According to HSE06, the complex formed by a fluorine interstitial and a hydrogen interstitial in bixbyite In₂O₃ (charge +1, spin 1/2, about C1 symmetry, nucleus: In with 5 O at 2.10 to 2.21 Å and 1 F at 2.14 Å, 4.38 Å from the atom with the most spin) (remark: the defect's images may have set the spin's place) has a NQCC of ¹¹⁵In of 237 MHz, an EFG asymmetry parameter η of 0.54, a spin density integrated over the atom's Voronoi cell of 0.001 electrons, a l = 0 projected spin population in the atom's PAW sphere of -0.005 electrons, a p-orbital spin population in the atom's PAW sphere of -0.001 electrons and a d-orbital spin population in the atom's PAW sphere of 0.007 electrons.